According to r²SCAN+U, Li3MnO4 in Pmn21 (at 300 K) has a size of cubic forces relative to harmonic forces in per cent for classical thermal motion of 20, a percent of heat-carrying phonon scattering due to four-phonon processes of 8 and a coherences' conductivity κC as a percentage of total lattice thermal conductivity of 3.